1. Sc$_{2}$O$_{3}$ (C2/m), strained +2.4% in shear between [001] and [010]: r2SCAN meta-GGA theoretical band gap 4.3 eV; vs lab value: unstrained Sc2O3 (cubic, Ia-3): band gap = 6.0 eV
2. Ca2MgCo2 (Immm): r2SCAN meta-GGA (remark: doubtful: it relaxed to a cell whose proportions differ from the given one's by over 8%) polycrystalline longitudinal sound velocity 4.843 km/s, transverse elastic wave velocity in the polycrystal 2.758 km/s, Debye temperature from elastic wave velocities 326.9 K
3. La2InTe (Pmmm): DFT (PBEsol) DOS within ~0.2 eV of E$_{F}$ 0.675 states/eV per atom, mean Fermi speed 3.590 10⁵ m/s, total-energy difference E − E_Cmcm 90.54 meV per atom
4. BaAg$_{2}$Ge$_{3}$ (P6/mmm): r2SCAN meta-GGA DOS within ~0.2 eV of E$_{F}$ 0.421 states/eV per atom
5. hexagonal C40 TiSi$_{2}$: r2SCAN-L DOS within ~0.2 eV of E$_{F}$ 0.395 states/eV per atom
6. CaLaPd$_{2}$Pb$_{2}$ (P$\bar{3}$m1): HSE06 hybrid DFT E$_{form}$ -0.8 eV per atom
7. C$_{8}$H$_{6}$N$_{2}$O$_{2}$Te$_{4}$ (P$\bar{1}$), +3% biaxial strain parallel to (010): HSEsol theoretical direct gap E$_{g}$,dir 0.453 eV
8. SrCa$_{2}$Te$_{3}$ (P$\bar{3}$m1): WC electron effective mass m* 0.34 m_0